DFT results

compound & symmetry & system & functional & remark & result \\
\hline
ScNbCo₂Sb₂ & Pmn2₁, orthorhombic & - & PET-OMat-S (machine-learned potential) & - & VRH shear modulus G 77.44 GPa; modulus of elasticity (Hill average) 194.8 GPa; νH 0.258; isotropic aggregate VP 5.590 km/s; polycrystalline shear wave velocity 3.192 km/s; Debye characteristic temperature from elastic data 401.6 K \\
quadruple perovskite CeMn₄Cu₃O₁₂ & - & - & GGA-PBEsol & - & density of states within about 0.4 eV of the Fermi energy 0.597 states/eV per atom; spin polarization near EF 2.35 %; maximum local spin moment 2.281 μB \\
Nb2CoAl3 & - & (10-10) film, about 13 Å thick (on the ordered crystal's own axes), with Ru for the outermost Al & HISS & - & density of states within about 0.2 eV of the Fermi energy 0.545 states/eV per atom \\
GeSiC & Cm, monoclinic & B replacing C (site 1 of 2), 1 in 12 & optPBE-vdW & doubtful: it includes the strain energy of another functional's geometry & substitutional energy -1.27 eV \\
Co₃NiCu₂ & Pm, monoclinic & - & GGA-PBEsol & - & isotropic aggregate VP 5.898 km/s; polycrystalline shear wave velocity 3.067 km/s; Debye characteristic temperature from elastic data 463.1 K \\
CoPTe & P2₁3, cubic & - & r²SCAN+rVV10 & - & hole eff. mass (directional harmonic avg.) 0.334 m0 \\
Nb₂Ir₆Al₃Si & I4mm, tetragonal & - & r²SCAN & - & calculated band gap Eg 0.00 eV \\
(100)-oriented Na₃GaI₄ surface & I4/mmm, tetragonal & 9.6 Å film & HSE12 & - & calculated band gap Eg 3.38 eV \\
SrRu₂BGe₂ & P4/mmm, tetragonal & neutral Sr monovacancy, 24-atom cell, from the pure elements & r²SCAN & - & formation energy E_f 2.51 eV \\
PbGe2F6 & C2/m & neutral F vacancy (site 1 of 2), 36-atom cell, from the pure elements & LDA & doubtful: it includes the strain energy of another functional's geometry & formation energy E_f 5.01 eV \\
La2Sc2Ge2N & I4/mmm & neutral Sc vacancy, 35-atom cell & r²SCAN & - & average outward relaxation of the first-neighbor shell around the defect 0.128 Å; maximum host-atom displacement 0.214 Å \\
CuBS2 & I-42d & Au substituting for Cu, 1 in 8 & PET-OMat-S (machine-learned potential) & - & substitutional energy 1.37 eV \\
(110)-oriented Fe₂PtPdNi₂ surface & P4/mmm, tetragonal & 7.4 Å film & GGA-PBEsol & - & density of states within about 0.2 eV of the Fermi energy 1.052 states/eV per atom; spin polarization near EF -65.10 %; maximum local spin moment 3.045 μB \\
AgHg₂InSe₃S & Cm, monoclinic & - & PET-MAD-S 1.6 (machine-learned potential) & - & polycrystalline shear wave velocity 1.361 km/s; Debye characteristic temperature from elastic data 150.8 K \\
ScTiAl₆ & P4/mmm, tetragonal & Ga replacing Al (next to 8 Al, 2 Sc and 2 Ti), 1 in 24 & r²SCAN-L & doubtful: it includes the strain energy of another functional's geometry & substitutional energy 0.08 eV \\
gillardite (H₆Cu₃NiO₆Cl₂) & - & neutral O self-interstitial, 36-atom cell & GGA-PBEsol & - & density of states within about 0.4 eV of the Fermi energy 0.294 states/eV per atom; spin polarization near EF 17.89 %; total spin moment ms of the cell 2.083 μB; maximum local spin moment 1.433 μB \\
CdHg₃ZnSe₅ & Imm2, orthorhombic & neutral Hg monovacancy (site 1 of 3), 30-atom cell & r²SCAN & - & average outward relaxation of the first-neighbor shell around the defect -0.244 Å; maximum host-atom displacement 0.248 Å \\
(110)-oriented RhAg₃Zn₄ surface & P4/mmm, tetragonal & 4.3 Å film & r²SCAN & doubtful & density of states within about 0.2 eV of the Fermi energy 0.313 states/eV per atom \\
In₄GaAlN₃As₃ & Cm, monoclinic & - & BEEF-vdW & - & density of states within about 0.4 eV of the Fermi energy 0.208 states/eV per atom; Ga₅AlN₃As₃–In₅AlN₃As₃ mixing energy (P31m endmembers as reference) -37.87 meV per atom \\
(110)-oriented ZrNbMn₂ surface & P4/mmm, tetragonal & 4.3 Å film & LDA & doubtful: it includes the strain energy of another functional's geometry & surface energy per unit area 2.56 J/m2 \\
AuInSb & F4̄3m, cubic & - & HSE & - & density of states within about 0.4 eV of the Fermi energy 0.456 states/eV per atom \\
(101)-oriented CsCo₂P₂ surface & I4/mmm, tetragonal & 14.1 Å film & LDA & doubtful & workfunction 4.00 eV \\
Mg₃IrZn₈ & Cm, monoclinic & neutral Zn monovacancy (site 2 of 4), 36-atom cell & HSE & - & density of states within about 0.4 eV of the Fermi energy 0.165 states/eV per atom \\
Mg₄Zn₃O₇ & Imm2, orthorhombic & N replacing O (site 4 of 7), 7.14% N & r²SCAN & - & a-axis lattice constant 3.011 Å; b 4.207 Å; c lattice constant 21.04 Å; doped-site bond distance d_avg, averaged over the 6 nearest neighbours 2.113 Å; volume change per atom 0.408 % \\
Ga₇P₅Sb₂ & Cm, monoclinic & Sn replacing Ga (site 3 of 7), 1 in 21 & MACE-MPA-0 (machine-learned potential) & - & substitutional energy 0.82 eV \\
(001)-oriented Al₂V₂O₇ surface & C2/c, monoclinic & 14.5 Å film & r²SCAN+D3(BJ)-ATM & - & magnetization M 0.18 μB per atom \\
Ca₂ZnNAs & P4/mmm, tetragonal & - & OFR2 & doubtful: it includes the strain energy of another functional's geometry & formation enthalpy -0.92 eV atom⁻¹ \\
Zr2RhNi6 & C2/m & - & LDA & - & density of states within about 0.2 eV of the Fermi energy 1.000 states/eV per atom \\
Ir₂Co₄Pt & Imm2, orthorhombic & - & GGA-PBEsol & - & density of states within about 0.2 eV of the Fermi energy 1.297 states/eV per atom; spin polarization near EF -12.75 %; VRH shear modulus G 150.5 GPa; modulus of elasticity (Hill average) 381.6 GPa; maximum local spin moment 1.636 μB; νH 0.268 \\
Fe₆Co₄PdNi & P4mm, tetragonal & Mn replacing Co (next to 5 Co and 8 Fe), 25% Mn & v2-sregTM & - & density of states within about 0.4 eV of the Fermi energy 0.843 states/eV per atom; spin polarization near EF -42.06 %; total spin moment ms of the cell 23.17 μB; maximum local spin moment 2.899 μB \\
TaSn₂S₃Se₃ & P3m1, trigonal & neutral antisite Se on the Sn sublattice (site 2 of 2), 36-atom cell, from the pure elements & HSE06+D3(BJ) & doubtful: it includes the strain energy of another functional's geometry & formation energy E_f 2.35 eV \\
MnHfF6 & Fm-3m & neutral F vacancy, 32-atom cell, from the pure elements & HSE & doubtful: it includes the strain energy of another functional's geometry & formation energy E_f 6.52 eV \\